Calculations on FIrS [P3m1, #156] with vdW-DF-C09 yield an electron effective mass m* of 1.08 m_e.